| Crystal | Space group | Case | Theory | Energy relative to the P-6m2 order with 8% unlike pairs [meV/atom] |
|---|---|---|---|---|
| TiWN2 | P-6m2 | P-6m2 order with 25% unlike pairs | PET-MAD-S 1.6 (machine-learned potential) | -147.0 |